{"formula": "LaAg₆Si₂", "sg": "P4/mmm, tetragonal", "xc": "DFT-HSE06", "volume [Å³ per atom]": 18.9}
{"formula": "Ti₃Ru₂Cu", "sg": "P4/mmm, tetragonal", "xc": "PET-MAD-S 1.6 (machine-learned potential)", "shear modulus (Hill average) [GPa]": 67.88, "Young's modulus (Hill average) [GPa]": 175.1, "elastic constant C11 [GPa]": 248.7, "elastic constant C12 [GPa]": 84.49, "elastic constant C13 [GPa]": 97.38, "elastic constant C33 [GPa]": 196.8}